{"compound": "ordered Mg0.8Zn0.2Se", "space_group": "R3m, rhombohedral", "system": "(11-20)-oriented surface", "method": "DFT-r2SCAN", "ionization energy [eV]": 6.18}
{"compound": "Ba2PdO3", "space_group": "Immm, orthorhombic", "method": "DFT-r2SCAN", "bulk modulus B_0 [GPa]": 97}
{"compound": "LiMoP2O7", "space_group": "P21", "method": "r2SCAN+U", "formation enthalpy [eV/atom]": -2.46}
{"compound": "Mn3ZnN antiperovskite", "method": "DFT-r2SCAN", "remark": "the magnetic order is undecided", "spontaneous magnetization [T]": 0.00, "absolute DOS spin polarization at E_F [%]": 0.00, "energy change from FM to the most stable non-FM ordering [meV per magnetic atom]": -1}